DFT results

* InGa₂AlSb₄ (P4̄2m): DD-RSH-CAM with spin-orbit coupling computed smallest vertical gap relative to the band gap Eg, both from DD-RSH-CAM 0.00 eV